Calculated properties

r²SCAN+rVV10 gives Tl3USe3 (P21/m, No. 11) a plasma frequency of 1.55 eV, a rms Fermi velocity of 3.70 ×10⁵ m/s, a resistivity times mean free path of 80.7 ×10⁻¹⁶ Ω m², a lowest plasma frequency of 0.99 eV, a highest plasma frequency of 2.20 eV and a resistivity times mean free path along best axis of 41.5 ×10⁻¹⁶ Ω m².